First-principles data

keithconnite (Pd₂₀Te₇), Co substituting for Pd (site 1 of 4), 1/20 substitution; HSEsol; DOS within ~0.4 eV of E_F: 0.310 states/eV per atom; spin polarization P close to the Fermi level: -1.27 %; net spin magnetisation per cell: 2.07 μ_B; largest local spin magnetic moment μ_spin: 2.022 μ_B
A15 Nb3Ge [Pm-3n], Na substituting for Nb, 1 in 24; optB88-vdW; DOS within ~0.4 eV of E_F: 0.946 states/eV per atom
Ca2 Ge3 Pd4 Si1 [C222, orthorhombic], Hf substituting for Ca, 1/6 substitution; DFT (r2SCAN); DOS within ~0.4 eV of E_F: 0.434 states/eV per atom
Al1 Ni2 Ti2 [P4/mbm, tetragonal], Co substituting for Ni, 1/12 substitution; DFT (PBEsol); DOS within ~0.4 eV of E_F: 0.683 states/eV per atom